Calculated properties

Q: What does r2SCAN on HSE06 geometries give for an Ag-on-Zr substitution (Ag_Zr) in baddeleyite (zirconia) (charge -2, spin 1/2, about C1 symmetry, nucleus: Zr with 7 O at 1.97 to 2.28 Å, 3.84 Å from the atom with the most spin) (remark: hardly checked against measurements for such a metal; the isotropic part is numerically unsure by about 3 MHz; the isotropic part lacks core polarization; in a test radical the isotropic part was over 25% off the all-electron value)?
A: The isotropic ⁹¹Zr hyperfine coupling a is -4.54 MHz.

Task: estimate the r2SCAN on HSE06 geometries result for C on O's site next to W on Hf's site in HfZrO4 (Pc) (polar orthorhombic phase, Hf and Zr in alternate (001) planes, charge -1, spin 1/2, on the O site with 1 Hf and 2 Zr at a mean 2.11 Å, about C1 symmetry, nucleus: Zr with 6 O at 2.05 to 2.25 Å and 1 C at 2.22 Å, 3.17 Å from the atom with the most spin) (remark: hardly checked against measurements for such a metal; the isotropic part is numerically unsure by about 3 MHz; the isotropic part lacks core polarization; in a test radical the isotropic part was over 25% off the all-electron value).
Answer: isotropic ⁹¹Zr hyperfine coupling a 8.67 MHz

Task: estimate the PBEsol on HSE06 geometries result for La on Zr's site next to a vacancy of O in ZrSiO4 (I41/amd) (charge -2, spin 1/2, about Cs symmetry, nucleus: Zr with 7 O at 2.13 to 2.32 Å, with the most spin) (remark: hardly checked against measurements for such a metal; much of the isotropic part may be the PAW potential's error; the isotropic part is numerically unsure by about 3 MHz; the orbital term is left out, and may be large; the isotropic part lacks core polarization).
Answer: isotropic ⁹¹Zr hyperfine coupling a -16.9 MHz

Task: estimate the r2SCAN on HSE06 geometries result for the complex formed by a Zr-on-Hf substitution and a C-on-O substitution (Zr_Hf–C_O) in m-hafnium oxide (charge -1, spin 1/2, on the O site with 4 Hf at a mean 2.20 Å, about C1 symmetry, nucleus: Zr with 6 O at 2.06 to 2.30 Å and 1 C at 2.18 Å, part of the defect, 2.18 Å from the atom with the most spin) (remark: this charge is never the stable one; the isotropic part is numerically unsure by about 3 MHz; the isotropic part lacks core polarization; in a test radical the isotropic part was over 25% off the all-electron value).
Answer: isotropic ⁹¹Zr hyperfine coupling a -39.1 MHz

Task: estimate the DD-PBE0 on HSE06 geometries result for Zn on Al's site next to Zr on Al's site in alpha-Al2O3 (R-3c) (charge +1, spin 1/2, about C1 symmetry, nucleus: Zr with 6 O at 1.96 to 2.19 Å, part of the defect, 4.28 Å from the atom with the most spin) (remark: the isotropic part is numerically unsure by about 3 MHz; the isotropic part lacks core polarization).
Answer: isotropic ⁹¹Zr hyperfine coupling a 0.00 MHz

Task: estimate the DD-PBE0 on HSE06 geometries result for the complex formed by a Zr-on-Y substitution and a Zr-on-Y substitution (Zr_Y–Zr_Y) in cubic yttrium oxide (No. 206) (charge -1, spin 1/2, on the Y site with 6 O at a mean 2.28 Å and the Y site with 6 O at a mean 2.28 Å, about C1 symmetry, nucleus: Zr with 6 O at 2.10 to 2.81 Å, part of the defect, 3.49 Å from the atom with the most spin) (remark: hardly checked against measurements for such a metal; much of the isotropic part may be the PAW potential's error; the isotropic part is numerically unsure by about 3 MHz; the orbital term is left out, and may be large; the isotropic part lacks core polarization).
Answer: isotropic ⁹¹Zr hyperfine coupling a -2.65 MHz

Task: estimate the HSE06 hybrid DFT result for the complex formed by a Zr-on-Al substitution and a Si-on-Al substitution (Zr_Al–Si_Al) in 2H-aluminum nitride (charge 0, spin 1, about C1 symmetry, nucleus: Zr with 5 N at 2.12 to 2.67 Å, part of the defect and with the most spin) (remark: hardly checked against measurements for such a metal; much of the isotropic part may be the PAW potential's error; the isotropic part is numerically unsure by about 3 MHz; the orbital term is left out, and may be large; the isotropic part lacks core polarization).
Answer: isotropic ⁹¹Zr hyperfine coupling a 65.9 MHz